the reaction HfCpCl3* + SiCl3* → HfCpCl2* + SiCl4* on Si-terminated HfSi(210) (axes b < c < a) / harmonic transition-state theory on r²SCAN+rVV10//rev-vdW-DF2 (remark: the same calculation in rev-vdW-DF2 missed its lab check on barriers) / 200 °C forward rate constant per site at unit coverages, log10(k/s⁻¹): -5.1 / 300 °C forward rate constant per site at unit coverages, log10(k/s⁻¹): -1.7 / 400 °C forward rate constant per site at unit coverages, log10(k/s⁻¹): 0.7
forward step from cyclo[CCHCH₂CHCHCHCHCH]* to cyclo[CCCH₂CHCHCHCHCH]* + H* on the Al/Cu-terminated (101) surface of θ-CuAl₂ / harmonic transition-state theory on r²SCAN+rVV10//rev-vdW-DF2 (remark: the same calculation in rev-vdW-DF2 missed its lab check on barriers) / log10 k_fwd (s⁻¹) at 200 °C: 1.9 / log10 k_fwd (s⁻¹) at 300 °C: 3.9 / log10 k_fwd (s⁻¹) at 400 °C: 5.3 / lg(k_rev/s⁻¹) at 300 °C, site-normalised, unit coverages: 3.4
reaction Ru(C6H6)(chd)* + O* → Ru(C6H6)* + cyclo[CH(O)CH2CH2CHCHCH]* on Ru(10-15) precovered with 5.9 O per nm², 1.69 nm² cell, chd: 1,3-cyclohexadiene / harmonic transition-state theory on rev-vdW-DF2 (remark: this method missed its lab check on clean surfaces' barriers; the layer rearranges into a higher form than its reference, and a lower one may exist; an adsorbate's ring lies on the surface, and has nearly left its metal; the barrier may be far too high, as the path may not begin at the reactant's lowest pose; the search may have missed a lower arrangement of the layer; the barrier may be too low, as DFT didn't follow the whole path; a lower path may have been missed; DFT didn't follow the whole path; may be too fast, as any rise to the separated fragments isn't counted) / 200 °C forward rate constant per site at unit coverages, log10(k/s⁻¹): -8.5 / 300 °C forward rate constant per site at unit coverages, log10(k/s⁻¹): -4.9 / 400 °C forward rate constant per site at unit coverages, log10(k/s⁻¹): -2.3
the reaction SiI2CH3* → SiICH3* + I* on Si/Ti-terminated Ti5Si3(0001) / harmonic transition-state theory on rev-vdW-DF2 (remark: this method missed its lab check on barriers; the program warned about an electronic state; no saddle was found on the path) / log10 k_fwd (s⁻¹) at 200 °C: 5.8 / log10 k_fwd (s⁻¹) at 300 °C: 7.3 / log10 k_fwd (s⁻¹) at 400 °C: 8.3 / lg(k_rev/s⁻¹) at 300 °C, site-normalised, unit coverages: -3.6
the reaction Mo(C6H6)2* → Mo(C6H6)* + C6H6* on Mo(110) precovered with 9.1 CO per nm², 1.75 nm² cell / harmonic transition-state theory on rev-vdW-DF2 (remark: this method missed its lab check on clean surfaces' barriers; the program warned about an electronic state; the barrier may be too high, as the path starts above the reactants' lowest state; the path may rise further; only an estimate, as no saddle converged; may be too fast, as any rise to the separated fragments isn't counted) / log10 k_fwd (s⁻¹) at 200 °C: 3.3 / log10 k_fwd (s⁻¹) at 300 °C: 4.9 / log10 k_fwd (s⁻¹) at 400 °C: 6.0
reaction Ni(CH₂CHCH₂)₂* + H* → Ni(CH₂CHCH₂)* + CH₃CHCH₂* on Al-terminated NiAl(100) / harmonic transition-state theory on RPBE//rev-vdW-DF2 (remark: only an estimate, as no saddle converged) / 200 °C forward rate constant per site at unit coverages, log10(k/s⁻¹): 4.8 / 300 °C forward rate constant per site at unit coverages, log10(k/s⁻¹): 6.5 / 400 °C forward rate constant per site at unit coverages, log10(k/s⁻¹): 7.7 / lg(k_rev/s⁻¹) at 300 °C, site-normalised, unit coverages: -2.9
the reaction CHC(O)CHC(O)O* + O* → CC(O)CHC(O)O* + OH* on Pt(111) / harmonic transition-state theory on r²SCAN+rVV10//rev-vdW-DF2 (remark: the same calculation in rev-vdW-DF2 missed its lab check on barriers) / 200 °C forward rate constant per site at unit coverages, log10(k/s⁻¹): -2.6 / 300 °C forward rate constant per site at unit coverages, log10(k/s⁻¹): 0.2 / 400 °C forward rate constant per site at unit coverages, log10(k/s⁻¹): 2.1 / lg(k_rev/s⁻¹) at 300 °C, site-normalised, unit coverages: 0.3
the reaction MoO2Cl2* + SiCl3* → MoO2Cl* + SiCl4* on Si-terminated Mo5Si3(110) / harmonic transition-state theory on rev-vdW-DF2 (remark: this method missed its lab check on barriers) / 200 °C forward rate constant per site at unit coverages, log10(k/s⁻¹): 1.8 / 300 °C forward rate constant per site at unit coverages, log10(k/s⁻¹): 3.8 / 400 °C forward rate constant per site at unit coverages, log10(k/s⁻¹): 5.2 / lg(k_rev/s⁻¹) at 300 °C, site-normalised, unit coverages: 10.0